{"compound": "diamond cubic Si", "space_group": "Fd-3m", "system": "V(Si)–Te(Si) pair", "method": "r2SCAN", "E_b for (Te(Si)–V(Si))^{•} from Te(Si)^{••} + V(Si)′ (positive if bound) [eV]": 2.53, "E_b for (Te(Si)–V(Si))^{×} from Te(Si)^{•} + V(Si)′ (positive if bound) [eV]": 2.65}